[GGA-PBEsol] monoclinic ScHf5N4 (C2/m, monoclinic), dilute Ni solute: Ni solution energy E_sol = 1.58 eV, Ni solution enthalpy at saturation = 2.73 eV, relaxation volume of the Ni solute = 11.0 Å3
[r2SCAN meta-GGA] Co6Ge2Si (Amm2), dilute Ni solute: Ni solution energy E_sol = -0.37 eV, Ni solution enthalpy at saturation = -0.05 eV, relaxation volume of the Ni solute = 0.2 Å3
[r2SCAN meta-GGA] hexagonal Ir2B (P63/mmc, hexagonal), dilute Ni solute: Ni solution energy E_sol = -0.01 eV, Ni solution enthalpy at saturation = 0.12 eV, relaxation volume of the Ni solute = -3.2 Å3
[r2SCAN meta-GGA] W3Mo (Fm-3m), dilute Ni solute: Ni solution energy E_sol = 1.19 eV, Ni solution enthalpy at saturation = 1.28 eV, relaxation volume of the Ni solute = -4.1 Å3
[r2SCAN meta-GGA] Hf5ZrN6 (C2/m), dilute Ni solute: Ni solution energy E_sol = 0.73 eV, Ni solution enthalpy at saturation = 0.86 eV, relaxation volume of the Ni solute = -0.8 Å3
[r2SCAN meta-GGA] Ti2InN MAX phase, dilute Ni solute: Ni solution energy E_sol = -0.17 eV, Ni solution enthalpy at saturation = 0.36 eV, relaxation volume of the Ni solute = -6.2 Å3
[GGA-PBEsol] hexagonal Zr2GeN (P63/mmc, hexagonal), dilute Ni solute: Ni solution energy E_sol = 0.74 eV, Ni solution enthalpy at saturation = 1.54 eV, relaxation volume of the Ni solute = -2.7 Å3